First-principles data

Calculations on orthorhombic Fe₂YBaO₅ (No. 51) with HSE yield a computed minimum direct energy gap of 2.00 eV.

Calculations on orthorhombic AlRbCs₂As₂ (No. 72) with r²SCAN+rVV10 yield a computed minimum direct energy gap of 0.89 eV.

Experiment gives Tl2Ge2S5 (phase not stated) a band gap of 2.6 eV. Calculations on monoclinic Tl₂Ge₂S₅ (No. 15) with HSE yield a computed minimum direct energy gap of 2.94 eV, a computed fundamental gap including spin–orbit effects of 2.69 eV and a computed direct gap E_g,dir with spin-orbit coupling included of 2.87 eV.

Calculations on KTP-type KSnO₅As with HSE yield a computed minimum direct energy gap of 4.27 eV, a computed fundamental gap including spin–orbit effects of 4.27 eV and a computed direct gap E_g,dir with spin-orbit coupling included of 4.27 eV.